| Formula | Space group | System | Theory | Remark | Result |
|---|---|---|---|---|---|
| monoclinic Cd2Se3TeZn2 | C2, No. 5 | - | mBEEF | - | hole mass (harmonic mean over directions) 0.280 m_e |
| tetragonal AsBa4BrTe2 | I4/mmm, No. 139 | - | MS-B86bl | - | hole mass (harmonic mean over directions) 0.595 m_e |
| monoclinic C3H2F6O4S2 | P21, No. 4 | under 1 GPa | sX-LDA | - | calculated smallest direct gap 7.044 eV |
| triclinic C11H20N2O3 | P1, No. 1 | - | optB88-vdW | doubtful | hole mass (harmonic mean over directions) 4.306 m_e |
| tetragonal CsO4Rb2Rh | I-4m2, No. 119 | - | PBEsol+DMFT | - | largest lasting moment of a d shell in the paramagnet 0.698 μB; largest instantaneous moment of a d shell 1.525 μB |
| trigonal Mo4S2Se5Te | P3m1, No. 156 | - | DFT (PBEsol) | doubtful: it includes the strain energy of another functional's geometry | energy of formation -0.70 eV/atom |
| triclinic HfMo2O10Ti | P-1, No. 2 | +0.8% uniaxial deformation along [001] | RS-DDH | - | calculated smallest direct gap 4.444 eV |
| orthorhombic CdCu2Se4Ti | Pmm2, No. 25 | - | DFT (r2SCAN) | - | density 5.338 g/cm³; mean distance to the nearest neighbour 2.417 Å |
| trigonal Se6SnTi2 | P-31m, No. 162 | - | rev-vdW-DF2 | - | lowest optical phonon at the zone centre (negative if imaginary) 38.89 cm⁻¹ |
| trigonal Pb3SSe2 | P-3m1, No. 164 | (0001)-plane biaxial strain: -1.5% | DFT (PBEsol) | - | calculated band gap 0.00 eV |
| orthorhombic Bi2Se7Sr2 | Imma, No. 74 | - | MS0 | doubtful: it includes the strain energy of another functional's geometry | energy of formation -0.78 eV/atom |
| tetragonal O6Pb2RuTa | P4/mmm, No. 123 | - | hybrid DFT (HSE06) | - | largest spin moment on one atom 0.769 μB |
| U2NiHgSn2 | P-6m2 | - | PET-OMat-S (machine-learned potential) | - | elastic constant C44 56.60 GPa; Poisson's ratio (Hill average) 0.333; longitudinal speed of sound in a polycrystal 3.127 km/s; transverse speed of sound in a polycrystal 1.565 km/s; elastic Debye temperature 187.2 K |
| rhombohedral Ca5Ni2S12Sr3 | R32, No. 155 | - | DFT (r2SCAN) | - | lattice constant a 11.15 Å; lattice constant c 13.50 Å; density 3.308 g/cm³; mean distance to the nearest neighbour 2.549 Å; shortest distance from Ca to its first shell of neighbours 2.752 Å; longest distance from Ca to its first shell of neighbours 3.594 Å |
| TiZrO4 | C2/m | -1.5% uniaxial strain along [001] | v2-sregTM | doubtful | mean electron mass 3.65 m_e |
| TaTi2Se6 | C2/m | -3.6% biaxial strain in the (001) plane | HSEsol | - | density of states within about 0.2 eV of the Fermi level 0.320 states/eV per atom |